La3YO6 (space group No. 8) was studied in DFT (LDA), where its unit-cell edge length a equals 13.46 Å, its unit-cell parameter b equals 3.831 Å and its lattice constant c equals 6.609 Å.
PtPdSi (space group No. 119) was studied in DFT-PBEsol, where its unit-cell edge length a equals 4.022 Å and its lattice constant c equals 5.625 Å.